According to PET-OMat-S (machine-learned potential), a neutral vacancy on the lithium sublattice (site 1 of 2) in monoclinic Li$_3$Zn$_2$SbO$_6$ (space group C2/m, No. 12) (36-atom cell, μ$_i$ = μ$_i$(pure element)) has an E$_f$ of 3.7 eV. At the GGA-PBEsol level, the (10$\bar{1}$0) face of rhombohedral NiAg (space group R$\bar{3}$m, No. 166) (4.7 Å thin film) shows a mean nearest-neighbour (NN) spacing of 2.441 Å, a film thickness measured between the outermost atomic centers of 3.888 Å and a shortest interatomic distance of 2.298 Å. According to GGA-PBEsol, a neutral vacancy on the oxygen sublattice (next to 2 Hf and 1 V) in monoclinic Hf$_2$TiVO$_8$ (space group P2/m, No. 10) (24-atom cell, μ$_i$ = μ$_i$(pure element)) has an E$_f$ of 5.6 eV. According to PBE+D3(BJ), CaHgP (space group P-62m) has a density of states within about 0.4 eV of the Fermi energy of 0.385 states/eV per atom.